DFT results

WRe3S6Te2 in P3m1 / PBEsol (remark: doubtful: it includes the strain energy of another functional's geometry) / E_f: -0.3 eV/atom
NaZnAsO4 in I-4 / SevenNet-l3i5 (machine-learned potential) / lowest zone-center optical phonon frequency (negative if imaginary): 114.0 cm⁻¹
Li2CdSiS2Te2 in Fmm2 / PBEsol / E_f: -0.7 eV/atom
pyrite-type PtN2, +1.5% [001] uniaxial strain, lateral dimensions fixed / HSE06 / calculated smallest valence-to-conduction band gap at the same k-point: 2.477 eV
HgGaSbTe in R3m / PBEsol (remark: doubtful: it relaxed to a cell whose proportions differ from the given one's by over 8%) / cell volume per atom: 31 Å3/atom
HfPd5 in Cmmm, lattice fixed to that of TiPd5 / r²SCAN / average nearest-neighbour interatomic distance: 2.732 Å / mean Hf-site bond distance (CN = 12): 2.753 Å
BaLuO6Br in P312, under an applied pressure of 3 GPa / HSE06+BSE (remark: doubtful) / E_B of the lowest-lying direct exciton: 1.265 eV
ReAlSn in P4/nmm / WC (remark: doubtful: it includes the strain energy of another functional's geometry) / E_f: 0.0 eV/atom